DFT results

* trigonal PdAuAgIn2 in #156: PET-OMat-S (machine-learned potential) V/N 20.8 A^3/atom
* (110)-oriented monoclinic NaLiZnSe2 surface in #12, 7.6-Å-thick slab: GGA-PBEsol ionization potential (IP) 5.27 eV
* (111)-oriented cubic Y6Al2C surface in #225, 11.1-Å-thick slab: r²SCAN electronic DOS in a window of about ±0.2 eV centered on the Fermi energy 0.610 states/eV per atom
* monoclinic AgCu3 in #12: GAM electronic DOS in a window of about ±0.4 eV centered on the Fermi energy 0.282 states/eV per atom
* rhombohedral VTi3C3N in #160: HISS electronic DOS in a window of about ±0.2 eV centered on the Fermi energy 0.218 states/eV per atom
* (110)-oriented triclinic copper(II) tungstate surface in #2, 6.9-Å-thick slab: PET-OMat-S (machine-learned potential) (remark: not the ground state) surface energy per unit area 0.79 J m-2
* trigonal germanium monophosphide (GeP) in #164, nanosheet, 2 layers thick: MACE-MPA-0+D3(BJ) (machine-learned potential) energy of cleavage 0.60 J m-2
* orthorhombic HfCoSi in #62, neutral Si self-interstitial, 24 atoms per supercell: DFT-LDA electronic DOS in a window of about ±0.4 eV centered on the Fermi energy 0.523 states/eV per atom
* MnAu3, slab cut parallel to the (0001) plane, thickness of about 9 Å, with substitution of the outermost Au by Cu: r²SCAN (remark: doubtful) electronic DOS in a window of about ±0.2 eV centered on the Fermi energy 0.393 states/eV per atom, degree of spin polarisation around EF -3.12 %
* monoclinic Te3Se4 in #12, neutral Te-site vacancy (site 2 of 2), 35 atoms per supercell: HSE06+D3(BJ) (remark: doubtful: the k-points may have missed a band edge, or a crossing of bands) theoretical gap between the highest occupied and lowest unoccupied levels 0.177 eV
* orthorhombic Sc4AsSeS2 in #65: rMS-RPBEl electronic DOS in a window of about ±0.4 eV centered on the Fermi energy 0.474 states/eV per atom
* BaSrNi2Zn2Ge4 in C222: GGA-PBEsol aggregate compressional wave velocity VP 4.247 km/s, isotropic aggregate VS 2.258 km/s, Debye temperature from elastic wave velocities 282.2 K